formula, symmetry, system, method, remark, minimum Na–Zn interatomic distance in charge state +1 [Å], minimum Na–S interatomic distance in charge state -1 [Å]
cubic Zn4SeS3, "P-43m, no. 215", "interstitial sodium atom, ordered phase of the alloy", DD-RSH-CAM, this charge state isn't settled, 2.62, 2.60